Calculated properties

Heusler Ni2MnSn (space group Fm-3m), (110) surface, 8.6 Å film / PBE / workfunction: 4.4 eV